At the PBEsol level, CaTiCu₂ in P4/mmm, No. 123 shows a density of states within about 0.2 eV of the Fermi energy of 0.960 states/eV per atom, an average Fermi velocity of 2.590 10⁵ m/s, a DOS spin polarization near E_F of 18.33 %, a Hill-averaged shear modulus G_H of 34.87 GPa, a Hill Young's modulus E_H of 91.14 GPa and a second-order elastic constant C11 of 109.3 GPa. According to HSE06, Ti₃Pd₅ in P4/mmm, No. 123 (under biaxial strain of +3% in the (001) plane) has a density of states within about 0.2 eV of the Fermi energy of 0.406 states/eV per atom, a strain-induced change in total energy of 21.71 meV/atom and a half-trace of the in-plane stress tensor (compression negative) of 7.537 GPa. At the WC level, AlZrZn₂ in P4/mmm, No. 123 shows a density of states within about 0.2 eV of the Fermi energy of 0.466 states/eV per atom and an average Fermi velocity of 5.857 10⁵ m/s. At the HSE06 level, RuAl₅ in Pmmm, No. 47 shows a density of states within about 0.2 eV of the Fermi energy of 0.306 states/eV per atom. According to optB88-vdW, NiTiAl₂ in P3m1, No. 156 has a density of states within about 0.2 eV of the Fermi energy of 0.719 states/eV per atom and an average Fermi velocity of 2.380 10⁵ m/s. According to PBEsol, MoP₂ in Cmc2₁, No. 36 (-0.5% [100] uniaxial strain) has a density of states within about 0.2 eV of the Fermi energy of 0.163 states/eV per atom, a strain-induced change in total energy of 0.310 meV/atom and an axial stress under uniaxial loading (tensile positive) of -1.422 GPa. According to PBEsol+SOC, Ru₂N in R-3m, No. 166 (at 8 gigapascals) has a density of states within about 0.2 eV of the Fermi energy of 1.022 states/eV per atom and an average Fermi velocity of 4.396 10⁵ m/s. According to LDA (VWN), TaWSe3S in Pm (-0.75% biaxial strain in the (001) plane) has a density of states within about 0.2 eV of the Fermi energy of 0.526 states/eV per atom. According to HISS, YTi₃ in P6₃/mmc, No. 194 (using the YZr₃ cell parameters) has a density of states within about 0.2 eV of the Fermi energy of 0.886 states/eV per atom. According to TPSS, ZrIn₂Ga in I4/mmm, No. 139 (at 1.5 gigapascals) has a density of states within about 0.2 eV of the Fermi energy of 0.299 states/eV per atom and an average Fermi velocity of 7.262 10⁵ m/s. At the vdW-DF-C09 level, LiZn₂GaPb in I-4m2, No. 119 shows a density of states within about 0.2 eV of the Fermi energy of 0.318 states/eV per atom. At the HSE06 level, ZnAg6Al in P-6m2 (on the lattice of MgAg6Al) shows a density of states within about 0.2 eV of the Fermi energy of 0.268 states/eV per atom.